Relaxed structures from a DFT study of Ni substituting for Ru at the Σ5 (210)[001] symmetric tilt grain boundary in CsCl-type RuAl

They can include metastable forms and reference structures, such as a clean host or a free molecule. Learned potentials proposed many of the starting structures, and made any amorphous part.

A bicrystal and its third vector (Al102NiRu101), relaxed in r2SCAN:
204
Lattice="8.9491 0 0 0 13.3405 0.0067 0 0.0116 23.1012" pbc="T T T"
Al 1.493 8.797 0.239
Al 4.475 8.798 0.24
Al 7.457 8.797 0.239
Ru 0 10.867 0.192
Ru 2.983 10.87 0.19
Ru 5.966 10.87 0.19
Al 1.49 2.015 0.322
Al 4.475 2.015 0.323
Al 7.46 2.015 0.322
Ru 0 4.005 0.519
Ru 2.983 4.003 0.519
Ru 5.966 4.003 0.519
Al 1.493 5.799 1.625
Al 4.475 5.798 1.625
Al 7.457 5.799 1.625
Al 1.493 12.455 1.628
Al 4.475 12.455 1.627
Al 7.457 12.455 1.628
Ru 0 1.164 2.047
Ru 2.983 1.164 2.046
Ru 5.967 1.164 2.046
Ru 0 7.884 1.982
Ru 2.983 7.88 1.98
Ru 5.966 7.88 1.98
Al 1.491 3.216 2.711
Al 4.475 3.216 2.711
Al 7.458 3.216 2.712
Al 1.492 9.857 2.741
Al 4.475 9.855 2.745
Al 7.458 9.857 2.741
Ru 0.001 5.163 3.462
Ru 2.984 5.163 3.465
Ru 5.966 5.163 3.465
Ru 0.001 11.794 3.455
Ru 2.984 11.794 3.458
Ru 5.966 11.794 3.458
Al 1.49 0.489 4.093
Al 4.475 0.493 4.085
Al 7.46 0.489 4.092
Al 1.491 7.198 4.055
Al 4.475 7.2 4.055
Al 7.459 7.198 4.055
Ru 0.001 2.485 4.704
Ru 2.983 2.486 4.704
Ru 5.967 2.485 4.704
Ru 0.001 9.162 4.726
Ru 2.981 9.162 4.726
Ru 5.97 9.162 4.727
Al 1.488 4.457 5.448
Al 4.475 4.457 5.448
Al 7.461 4.457 5.448
Al 1.494 11.11 5.513
Al 4.475 11.101 5.518
Al 7.457 11.11 5.513
Ru 0 6.507 6.053
Ru 2.982 6.507 6.052
Ru 5.967 6.507 6.052
Ru 0.001 13.132 6.08
Ru 2.991 13.132 6.068
Ru 5.96 13.132 6.068
Al 1.493 1.814 6.699
Al 4.475 1.819 6.701
Al 7.457 1.813 6.7
Al 1.488 8.496 6.716
Al 4.475 8.496 6.71
Al 7.462 8.496 6.715
Ru 0 3.786 7.438
Ru 2.982 3.798 7.435
Ru 5.968 3.798 7.435
Ru 0 10.418 7.557
Ru 2.979 10.404 7.552
Ru 5.971 10.405 7.552
Al 1.487 5.824 7.964
Al 4.475 5.824 7.963
Al 7.463 5.824 7.964
Al 1.506 12.48 8.011
Al 4.475 12.478 8.04
Al 7.445 12.48 8.011
Ru 0.001 1.126 8.741
Ru 2.98 1.158 8.723
Ru 5.97 1.158 8.724
Ru 0 7.792 8.826
Ru 2.986 7.784 8.815
Ru 5.964 7.785 8.815
Al 1.488 3.071 9.453
Al 4.475 3.074 9.453
Al 7.462 3.071 9.453
Al 1.497 9.708 9.663
Al 4.475 9.716 9.683
Al 7.453 9.708 9.662
Ru 0.001 5.171 9.943
Ru 2.982 5.171 9.936
Ru 5.968 5.171 9.936
Ni 0 11.846 9.932
Ru 2.933 11.849 10.058
Ru 6.017 11.849 10.059
Al 4.475 0.545 10.589
Al 1.497 0.554 10.6
Al 7.453 0.554 10.6
Ru 1.493 7.13 10.795
Ru 4.475 7.127 10.788
Ru 7.455 7.131 10.796
Ru 0 2.461 11.724
Ru 2.985 2.486 11.743
Ru 5.963 2.485 11.742
Al 1.493 4.546 11.79
Al 7.457 4.546 11.79
Al 4.475 4.551 11.787
Al 1.4 11.357 11.846
Al 7.549 11.357 11.846
Al 4.474 11.337 11.856
Ru 2.963 9.379 12.045
Ru 5.985 9.378 12.046
Ru 0 9.328 12.051
Al 1.483 0.91 13.185
Al 4.475 0.904 13.178
Al 7.465 0.91 13.185
Al 1.5 7.562 13.175
Al 4.475 7.584 13.16
Al 7.45 7.562 13.175
Ru 0 5.481 13.522
Ru 2.985 5.482 13.521
Ru 5.965 5.482 13.522
Ru 2.966 12.201 13.55
Ru 5.983 12.201 13.55
Ru 0 12.193 13.653
Al 1.508 10.144 14.25
Al 7.441 10.144 14.25
Al 4.475 10.159 14.246
Al 1.494 3.507 14.294
Al 4.475 3.508 14.29
Al 7.456 3.507 14.294
Ru 0 1.565 15.019
Ru 2.985 1.568 15.007
Ru 5.964 1.569 15.007
Ru 0 8.203 15.007
Ru 2.988 8.2 15.007
Ru 5.961 8.2 15.007
Al 1.492 6.165 15.599
Al 4.475 6.162 15.595
Al 7.458 6.165 15.599
Al 1.508 12.872 15.646
Al 4.475 12.863 15.614
Al 7.441 12.872 15.646
Ru 2.986 10.879 16.245
Ru 5.963 10.879 16.245
Ru 0.001 4.197 16.272
Ru 2.984 4.2 16.273
Ru 5.967 4.2 16.273
Ru 0 10.871 16.251
Al 1.494 8.906 16.989
Al 4.475 8.907 16.992
Al 7.456 8.906 16.989
Al 1.495 2.256 17.07
Al 4.475 2.259 17.068
Al 7.455 2.256 17.07
Ru 0 0.23 17.619
Ru 2.989 0.231 17.618
Ru 5.96 0.231 17.618
Ru 0.001 6.861 17.594
Ru 2.984 6.858 17.595
Ru 5.966 6.858 17.595
Al 1.492 11.545 18.242
Al 4.475 11.544 18.242
Al 7.458 11.545 18.242
Al 1.49 4.872 18.254
Al 4.475 4.871 18.255
Al 7.46 4.872 18.254
Ru 0 9.562 18.98
Ru 2.983 9.564 18.981
Ru 5.968 9.564 18.98
Ru 0.001 2.963 19.099
Ru 2.983 2.965 19.101
Ru 5.967 2.965 19.101
Al 1.492 7.537 19.511
Al 4.475 7.539 19.511
Al 7.458 7.537 19.511
Al 1.493 0.878 19.577
Al 4.475 0.881 19.582
Al 7.456 0.878 19.577
Ru 0 12.198 20.268
Ru 2.984 12.198 20.267
Ru 5.966 12.197 20.267
Ru 0 5.576 20.357
Ru 2.984 5.577 20.358
Ru 5.966 5.577 20.358
Al 1.491 10.286 21.003
Al 4.475 10.285 21.003
Al 7.458 10.286 21.003
Al 1.492 3.656 21.236
Al 4.475 3.655 21.237
Al 7.458 3.656 21.236
Ru 0 8.191 21.489
Ru 2.984 8.19 21.488
Ru 5.965 8.19 21.488
Ru 0 1.521 21.587
Ru 2.982 1.521 21.59
Ru 5.967 1.521 21.59
Al 1.492 12.815 22.135
Al 4.475 12.815 22.134
Al 7.458 12.815 22.135
Ru 1.491 6.227 22.335
Ru 4.475 6.228 22.335
Ru 7.459 6.227 22.335
